Simulation summary

crystalline SiO2 in the α-cristobalite form, (101) face, with 4.9 F atoms/nm², ligand transfer F* + HCOOH → HCOO* + HF, which hands HCOO to a top Si atom (originally bonded to 3 O and 1 F), cell area 1.63 nm² / transition-state theory on ωB97M-V//r²SCAN+rVV10 with a CCSD(T) cluster correction (remark: r2SCAN+rVV10 missed its lab check on barriers) / log10 of the pseudo-first-order rate constant in s⁻¹ per free site, from the gas at 1 Torr and 150 °C: -6.2 / log10 of the pseudo-first-order rate constant in s⁻¹ per free site, from the gas at 1 Torr and 250 °C: -4.9 / log10 of the pseudo-first-order rate constant in s⁻¹ per free site, from the gas at 1 Torr and 350 °C: -4.0 / common logarithm of the elementary-step rate constant in s⁻¹ at 150 °C, referenced to the adsorbed state: 0.1 / common logarithm of the elementary-step rate constant in s⁻¹ at 250 °C, referenced to the adsorbed state: 2.2 / common logarithm of the elementary-step rate constant in s⁻¹ at 350 °C, referenced to the adsorbed state: 3.6